First-principles data

According to DFT-LDA, a neutral missing selenium atom ($\mathrm{v_{Se}}$) (site 1 of 3) in Mo$_2$Se$_3$Te (P3m1) (calculated in a cell of 24 atoms) has a theoretical ε(lowest unoccupied) − ε(highest occupied) of 0.000 eV.

At the HSE level, neutral interstitial fluorine ($\mathrm{F_{i}}$) in Ca$_6$MnN$_5$ (P6$_3$/mcm) (calculated in a cell of 24 atoms) shows a theoretical ε(lowest unoccupied) − ε(highest occupied) of 1.788 eV, a total spin moment per cell of 3 Bohr magnetons and a largest local magnetic moment (spin contribution) of 2.044 Bohr magnetons.

At the r²SCAN+rVV10 level, substitutional lithium on the zinc site ($\mathrm{Li_{Zn}}$) in kesterite-type Cu$_2$ZnGeTe$_4$ (substituted fraction x = 1/5) shows a theoretical ε(lowest unoccupied) − ε(highest occupied) of 0.000 eV.

At the GGA-PBE level, Ge substituting for P in InAlPSb (Pmm2) (1 in 8) shows a theoretical ε(lowest unoccupied) − ε(highest occupied) of 0.000 eV.

At the HSE level, substitutional lead on the aluminum site ($\mathrm{Pb_{Al}}$) (3-fold site) in GaAlNP (P3m1) (substituted fraction x = 1/8) shows a theoretical ε(lowest unoccupied) − ε(highest occupied) of 0.197 eV and a largest local magnetic moment (spin contribution) of 0.127 Bohr magnetons.

According to GGA-PBE, substitutional zinc on the aluminum site ($\mathrm{Zn_{Al}}$) in AlB$_2$P$_3$ (P3m1) (substituted fraction x = 1/4) has a theoretical ε(lowest unoccupied) − ε(highest occupied) of 0.000 eV.

According to GGA-PBE, a neutral Ge vacancy (site 3 of 3) in Sn5SiGe6 (P31m) (36-atom cell) has a theoretical ε(lowest unoccupied) − ε(highest occupied) of 0.043 eV.

According to GGA-PBEsol, neutral silicon on the germanium site ($\mathrm{Si_{Ge}}$) in SiGe (Pmna) (32-atom simulation cell, -3% equibiaxial strain parallel to (001)) has a theoretical ε(lowest unoccupied) − ε(highest occupied) of 0.032 eV.

According to DFT-LDA, P substituting for Se in Janus SnSSe (P3m1) (under +0.75% of biaxial strain in the (0001) plane, 25% P) has a theoretical ε(lowest unoccupied) − ε(highest occupied) of 0.000 eV.

At the DFT-LDA level, the neutral tin self-interstitial ($\mathrm{Sn_{i}}$) in Sn$_3$PtSe$_8$ (P$\bar{3}$m1) (calculated in a cell of 36 atoms) shows a theoretical ε(lowest unoccupied) − ε(highest occupied) of 0.000 eV.

According to GGA-PBE, substitutional zinc on the copper site ($\mathrm{Zn_{Cu}}$) in Cu$_2$InGaO$_4$ (P$\bar{3}$m1) (substituted fraction x = 1/8) has a theoretical ε(lowest unoccupied) − ε(highest occupied) of 0.000 eV.

According to HSE, substitutional germanium on the bismuth site ($\mathrm{Ge_{Bi}}$) in K$_2$AgBi (Cmcm) (dopant: Ge, 12.5%) has a theoretical ε(lowest unoccupied) − ε(highest occupied) of 0.788 eV, a total spin moment per cell of 1 Bohr magnetons and a largest local magnetic moment (spin contribution) of 0.250 Bohr magnetons.